Computed values

- PdCuTe4 (P2/m), Se substituting for Te (next to 1 Cu and 2 Pd), 1 in 32: r2SCAN electronic DOS in a window of about ±0.4 eV centered on the Fermi energy 0.500 states/eV per atom
- Ag₂Al₂Ba (P4/nmm): HSE06 electronic DOS in a window of about ±0.4 eV centered on the Fermi energy 0.520 states/eV per atom
- Au₄MgSi₃Sr₂ (P-4m2), neutral Mg-site vacancy (V_Mg), calculated in a cell of 40 atoms: r2SCAN electronic DOS in a window of about ±0.4 eV centered on the Fermi energy 0.349 states/eV per atom
- ScFeSi (P4/nmm), neutral Sc interstitial, 24-atom cell: LDA electronic DOS in a window of about ±0.4 eV centered on the Fermi energy 0.775 states/eV per atom
- AgGa₆Sn (P4/mmm): PBEsol electronic DOS in a window of about ±0.4 eV centered on the Fermi energy 0.369 states/eV per atom
- Pt5Pd2Zn (I4/mmm), Au substituting for Pt (next to 8 Pt and 4 Zn), 1 in 25: LDA electronic DOS in a window of about ±0.4 eV centered on the Fermi energy 1.012 states/eV per atom
- AuPdSn₄ (P4/mmm), Sb replacing Sn (Sb_Sn), on 1 of 16 sublattice sites: PBEsol electronic DOS in a window of about ±0.4 eV centered on the Fermi energy 0.452 states/eV per atom
- ordered NbSe₁.₅Te₀.₅ (P-6m2), As replacing Te (As_Te), on 1 of 6 sublattice sites: r2SCAN electronic DOS in a window of about ±0.4 eV centered on the Fermi energy 0.747 states/eV per atom
- ordered W₀.₅Mo₀.₅Si (P4mm), Ta replacing Mo (Ta_Mo), on 1 of 8 sublattice sites: r2SCAN+rVV10 electronic DOS in a window of about ±0.4 eV centered on the Fermi energy 0.297 states/eV per atom
- Cl₄ORuTl, Te replacing Cl (Te_Cl) in a sheet, on 1 of 16 sublattice sites: r2SCAN (remark: doubtful) electronic DOS in a window of about ±0.4 eV centered on the Fermi energy 0.331 states/eV per atom
- Cu₂RuY₄Zn (R-3m): HISS electronic DOS in a window of about ±0.4 eV centered on the Fermi energy 0.517 states/eV per atom
- As₃In₆P₂Sb (P3m1): r2SCAN+SOC electronic DOS in a window of about ±0.4 eV centered on the Fermi energy 0.426 states/eV per atom
- ordered In₀.₅Ga₀.₅Sb (C222), Hg replacing In (Hg_In), on 1 of 8 sublattice sites: OFR2 electronic DOS in a window of about ±0.4 eV centered on the Fermi energy 0.394 states/eV per atom
- AgCuLi₅ (Imm2): HSE06 electronic DOS in a window of about ±0.4 eV centered on the Fermi energy 0.316 states/eV per atom
- Cu₄Ga₃La₂Sn (P-4m2), neutral antisite Cu on the Ga sublattice (Cu_Ga) (5-fold site), calculated in a cell of 30 atoms: r2SCAN electronic DOS in a window of about ±0.4 eV centered on the Fermi energy 0.509 states/eV per atom
- Rh₄Sb₃Sr₂Y (P-4m2): PBEsol electronic DOS in a window of about ±0.4 eV centered on the Fermi energy 0.644 states/eV per atom
- P₂PdW (P6₃/mmc), S replacing P (S_P), on 1 of 16 sublattice sites: r2SCAN electronic DOS in a window of about ±0.4 eV centered on the Fermi energy 0.269 states/eV per atom
- ordered Si₀.₂₅Ge₀.₇₅S (Cm): PBEsol+D3(BJ) electronic DOS in a window of about ±0.4 eV centered on the Fermi energy 0.056 states/eV per atom
- NpSi₃ (P4/mmm), Ta replacing Np (Ta_Np), on 1 of 8 sublattice sites: r2SCAN electronic DOS in a window of about ±0.4 eV centered on the Fermi energy 0.666 states/eV per atom, spin polarization near E_F 8.84 %, net spin magnetization integrated over the cell 3.155 μB, maximum local spin moment 3.017 μB
- As₂ScY₂ (P4/mbm), neutral Sc-site vacancy (V_Sc), calculated in a cell of 30 atoms: r2SCAN electronic DOS in a window of about ±0.4 eV centered on the Fermi energy 0.621 states/eV per atom
- ordered Hf₀.₅Zr₀.₅TiCN (C2/m): HISS electronic DOS in a window of about ±0.4 eV centered on the Fermi energy 0.247 states/eV per atom
- CGeSi₂ (Cm): LDA electronic DOS in a window of about ±0.4 eV centered on the Fermi energy 0.165 states/eV per atom
- BaLaSi₂Zn₂ (P-3m1): LDA electronic DOS in a window of about ±0.4 eV centered on the Fermi energy 0.549 states/eV per atom
- OSc₃Zr (Pm-3m), neutral Sc self-interstitial (Scᵢ), calculated in a cell of 35 atoms: mBEEF electronic DOS in a window of about ±0.4 eV centered on the Fermi energy 1.068 states/eV per atom